barium scandium hafnium oxide BaSc2HfO6 (#26) / HSE06 / calculated largest gap near EF: 5.239 eV / calculated energy separation between the highest filled and lowest empty states: 5.239 eV
copper mercury fluoride CuHgF5 (#12), Cd(Cu) defect, 1 out of 4 / HSE03 (remark: doubtful: the moment doesn't fit the electron count, so bands are partly filled on this k-mesh) / calculated largest gap near EF: 1.516 eV / calculated energy separation between the highest filled and lowest empty states: 0.000 eV / net spin magnetic moment per cell: 1.752 Bohr magnetons / largest local spin magnetic moment μ_spin: 1.169 Bohr magnetons